DFT results

transition-state theory on ωB97M-V//r2SCAN+rVV10 with a CCSD(T) cluster correction run on a-SiO2 with 4.1 OH/nm², reaction O-H* + SiCl4 → O-SiCl3* + HCl (first ligand exchange), A = 1.45 nm² per surface cell (remark: r2SCAN+rVV10 missed its lab check on barriers; one patch of a glass that a learned potential made) finished: log10 of the rate constant of crossing the barrier in s⁻¹ (from the adsorbed state, 300 °C) = 0.1, log10 of the rate constant of crossing the barrier in s⁻¹ (from the adsorbed state, 400 °C) = 1.7
transition-state theory on r2SCAN+rVV10 run on otherwise saturated Cl/Si(001)-(2×1) surface, reaction BCl3(g) → BCl2* + Cl* (dissociative adsorption) at the two atoms of one dimer (bare Si and bare Si), in-plane supercell area of 2.36 nm² (remark: this method missed its lab check on barriers; a barrierless path may exist) finished: log10 of the rate constant of crossing the barrier in s⁻¹ (from the adsorbed state, 800 °C) = 11.5
transition-state theory on HSE06-D3(BJ)//r2SCAN+rVV10 run on 2×1 reconstruction of the clean Si(001) surface, reaction NH3(g) → NH2* + H* (dissociative adsorption) at neighbouring atoms of two dimers in one row (bare Ge and bare Ge), A = 2.36 nm² per surface cell (remark: r2SCAN+rVV10 missed its lab check on barriers; a state with two lone dangling bonds may have a lower, spin-polarized form; the adsorbed state is at another site) finished: log10 of the rate constant of crossing the barrier in s⁻¹ (from the adsorbed state, 400 °C) = 0.4, log10 of the rate constant of crossing the barrier in s⁻¹ (from the adsorbed state, 600 °C) = 3.2, log10 of the rate constant of crossing the barrier in s⁻¹ (from the adsorbed state, 800 °C) = 5.0, log10 of the rate constant of crossing the barrier in s⁻¹ (from the adsorbed state, 1000 °C) = 6.2
transition-state theory on RPBE//r2SCAN+rVV10 run on Ge(001)-2×1:H (otherwise fully H-covered) at −3.0% in-plane strain, reaction Cl* + H* → HCl(g) (recombinative desorption) at neighbouring atoms of two dimers in one row (Ge-Cl and Ge-H), A = 2.41 nm² per surface cell (remark: r2SCAN+rVV10 missed its lab check on barriers; a lower path may exist; the products lie above the transition state; the saddle may be that of another motion) finished: log10 of the rate constant of crossing the barrier in s⁻¹ (300 °C) = 0.0, log10 of the rate constant of crossing the barrier in s⁻¹ (400 °C) = 2.2, log10 of the rate constant of crossing the barrier in s⁻¹ (500 °C) = 3.8
transition-state theory on rev-vdW-DF2//r2SCAN+rVV10 run on β-Si3N4(0001) with 6.0 NH2 and 6.0 NH per nm², reaction N-H* + Hf(OtBu)4 → N-Hf(OtBu)3* + tBuOH (first ligand exchange), 1.50 nm² cell (remark: r2SCAN+rVV10 missed its lab check on barriers) finished: log10 of the rate constant of crossing the barrier in s⁻¹ (from the adsorbed state, 100 °C) = 1.0, log10 of the rate constant of crossing the barrier in s⁻¹ (from the adsorbed state, 200 °C) = 3.4, log10 of the rate constant of crossing the barrier in s⁻¹ (from the adsorbed state, 300 °C) = 5.1, log10 of the rate constant of crossing the barrier in s⁻¹ (from the adsorbed state, 400 °C) = 6.2
transition-state theory on r2SCAN+rVV10 run on (100) surface of β-ZrF4, ligand transfer F* + Al(CH3)3 → CH3* + AlF(CH3)2, which hands CH3 to a top Zr atom (originally bonded to 6 F), surface area of 1.54 nm² per cell (remark: this method missed its lab check on barriers; a higher saddle may lie on the way; a lower path may exist; the products lie above the transition state) finished: log10 of the rate constant of crossing the barrier in s⁻¹ (from the adsorbed state, 150 °C) = 11.2, log10 of the rate constant of crossing the barrier in s⁻¹ (from the adsorbed state, 250 °C) = 11.6, log10 of the rate constant of crossing the barrier in s⁻¹ (from the adsorbed state, 350 °C) = 11.9